First-principles data

Q: What does HSE06 on r2SCAN geometries give for an In atom (neighbours O at 2.10, 2.11, 2.24 and 2.42 Å; nearest metal Zn at 2.99 Å; 2.18 Å from the defect) with the most spin in its sphere at an O vacancy (charge +1; the missing O was bonded to 2 In, 1 Ga and 1 Zn; nearest metals Zn at 2.2 Å, In at 2.2 Å, In at 2.4 Å, Ga at 2.8 Å and Zn at 3.2 Å) in InGaZnO$_{4}$ in the amorphous phase (remark: not checked against measurements; a learned potential made the glass; it may ionize in a larger cell; this method's Ga and In couplings were 30 to 70% too small in two measured radicals; the isotropic part lacks core polarization; this form is never the stable one in HSE06)?
A: The a$_{iso}$(¹¹⁵In) is 3538 MHz, the ¹¹⁵In hyperfine coupling tensor principal component (smallest in magnitude) is 3472 MHz, the principal hyperfine parameter A$_{ii}$ of ¹¹⁵In (second largest in magnitude) is 3475 MHz and the principal ¹¹⁵In hyperfine coupling constant of greatest magnitude is 3666 MHz.